First-principles data

Compound; Symmetry; Case; Functional; Remark; Result
tantalum nitride (TaN); Fm-3m; freestanding [110]-oriented nanowire, 1.02 nm in diameter,, 24 atoms per repeat, as Ta12N12; PBEsol on rescaled r2SCAN geometries; -; N(EF) 0.221 states/(eV atom)
silicon (Si); -; aluminum substitutional complexed with a tellurium substitutional, net spin 0 μB at charge +1 and 1 μB at charge 0; HISS; "depends on the cell's size; this method missed its lab check"; "(1+/0) CTL above the VBM 1.35 eV; (1+/0) CTL below the CBM 0.06 eV"
α-cristobalite SiO2(101) with 4.9 single silanols per nm²; -; etch step (*O)3Si(NH2) + HCl(g) → (*O)2SiCl(NH2) + *OH (HCl breaking the Si-O back bond), 1.63 nm² cell; RPBE//r2SCAN+rVV10; "r2SCAN+rVV10 missed its lab check on barriers; a higher saddle may lie on the way; a proton is already shared or passed in the adsorbed state"; "activation energy from the adsorbed state 2.08 eV; overall activation energy (maximum energy increase from any state to any subsequent state) 2.16 eV"
aluminum nitride (AlN); -; oxygen substitutional on nitrogen complexed with a missing aluminum atom, charge 0, Cs symmetry; HSE06 at r2SCAN's lattice; the ground state's spin is unsure; average O–Al bond length over 3 bonds to the defect O 1.823 Å
In adatom on freestanding monolayer 1T-ZrS2; -; -; HSE06; "the defect holds the carrier little better than the perfect sheet does; such values missed their lab check"; "(2+/1+) CTL above the VBM -0.24 eV; (2+/1+) CTL below the CBM 2.30 eV; CTL (+2/+1) w.r.t. vacuum -7.35 eV"
scission of the Si-N bond of Si(NHSiH3)F2-NHSiH3 (a Si3N4 model cluster) by HF2⁻ in aqueous solution; -; 3 further explicit waters, etchant at 1 mol/L, associative path; r2SCAN-D4/SMD//B3LYP-D4; this method missed its lab check; "Gibbs energy of the third activated complex (Si-O bond forming) minus the summed Gibbs energies of the individual reactants at 25 °C 18.4 kJ/mol; ΔG for forming the fourth intermediate, an adduct, from the isolated reactants at 25 °C -3.1 kJ/mol; Gibbs free energy of TS4 (Si–N cleavage and H transfer) relative to the separated reactants at 25 °C -1.6 kJ/mol"
amorphous InGaZnO_x (In/Ga/Zn molar ratio 5/1/6); -; "Zn atom (bonded to 4 O; 3.77 Å from the defect) at an O vacancy holding two H (charge +2; as one H on metal and a hydroxyl; the missing O was bonded to 4 Zn; nearest metals Zn at 1.9 Å, Zn at 1.9 Å, Zn at 2.0 Å, Zn at 2.0 Å and Ga at 3.6 Å)"; r²SCAN; "such values missed their lab check; a learned potential made the glass"; "zinc-67 quadrupolar coupling C_Q 9.3 MHz; quadrupolar asymmetry 0.14"
Al diffusion along the coincidence interface of Cu(111) with Mo(110); -; matched at 10:8 surface cells, rotated by 5.3°, Mo strained by 0.3% and -1.7%; r²SCAN; "this method missed its lab check; an idealized interface"; ΔE for moving the solute from its most stable bulk Cu site to the segregation site (negative = downhill) -0.23 eV